According to MACE-MPA-0+D3(BJ) (machine-learned potential), rhombohedral NdHI2 in R3m (remark: not the ground state) has a lowest optical phonon frequency at Γ (imaginary shown as negative) of 76.45 cm^-1. At the SevenNet-l3i5 (machine-learned potential) level, HfNbZn6 in P4/mmm shows a lowest optical phonon frequency at Γ (imaginary shown as negative) of 78.21 cm^-1. According to PET-OMAD-S (machine-learned potential), Ga4Al3N7 in R3m has a lowest optical phonon frequency at Γ (imaginary shown as negative) of 83.51 cm^-1. At the MACE-MPA-0 (machine-learned potential) level, AuCu7 in Fm-3m shows a lowest optical phonon frequency at Γ (imaginary shown as negative) of 77.88 cm^-1. At the PET-MAD-S 1.6 (machine-learned potential) level, Lu2SbTe in Fd-3m shows a lowest optical phonon frequency at Γ (imaginary shown as negative) of 20.65 cm^-1. According to SevenNet-l3i5 (machine-learned potential), rhombohedral Cu2Ta2C in R-3m has a lowest optical phonon frequency at Γ (imaginary shown as negative) of 81.04 cm^-1. At the r2SCAN meta-GGA level, C4H7I2NS2 in Cc (+0.8% uniaxial strain along [010]) shows a lowest optical phonon frequency at Γ (imaginary shown as negative) of 24.18 cm^-1, a mean electronic dielectric constant ε∞ of 3.579 and an orientationally averaged refractive index in the long-wavelength limit of 1.892. At the PET-OMAD-S (machine-learned potential) level, Ti3MoC4 in I4/mmm shows a lowest optical phonon frequency at Γ (imaginary shown as negative) of 219.2 cm^-1.